Simulation summary

Ba3Ga4O9 [P-1] was studied in HSE06, where its E_form equals -2.40 eV atom⁻¹.
Ba2CrFeLa2O12Ti2 [Pm] was studied in r²SCAN, where its ρ equals 6.38 g/cm³, its formation energy ΔEcp relative to the most competing phases equals 36 meV per atom and its E_coh per atom equals 6.34 eV atom⁻¹.
Within r2SCAN+rVV10, NaSr4Ni6Zn2Si [P-3m1] is found to have a magnetic moment of 0.00 μB per atom.
Within r2SCAN+rVV10, C2La10N5O3 [C2/m] is found to have a ρ of 6.87 g/cm³, a formation energy ΔEcp relative to the most competing phases of 49 meV per atom, an E_coh per atom of 6.32 eV atom⁻¹ and an electronic density of states at the Fermi level N(EF) of 0.13 per eV per atom.
Within r²SCAN, alpha-Si4Zr5 is found to have an incompressibility of 140 GPa.
ordered BaHf0.5Ti0.5O3 [Fm-3m] was studied in DD-r2SCANH with spin-orbit coupling, where its computed band gap equals 4.58 eV. Measurements on BaHf0.5Ti0.5O3 (alloy, amorphous) find an optical gap of 4.6 eV (film, direct allowed transition fit, spectroscopic ellipsometry).
C4GeMo2Ti3 [P63/mmc] was studied in PBEsol, where its computed band gap equals 0.00 eV.
Within r²SCAN, Mg15Se11Te4 [P3m1] is found to have a volume per atom of 28.2 Å^3/atom.
Ba2La2S2Sb3Th(001) surface [I4/mmm] was studied in r2SCAN+rVV10, where its vacuum work function equals 1.56 eV.
Cu3MoO4 [P-1] was studied in r2SCAN+U, where its magnetic moment equals 0.00 μB per atom.
BaIn4LaNi4 [P2/m] was studied in PBEsol, where its volume per atom equals 20.9 Å^3/atom.
Within HSE06 (on a learned potential's structures, which DFT didn't relax again where its forces were small, with any size correction from that potential's own relaxations, and in HSE06's lattice), Al18O32Zn5 [P-42m] (ion: Cu, by: interstitial, directions: 1) is found to have a HSE06 migration barrier of interstitial Cu along the lowest-energy path of 5.75 eV.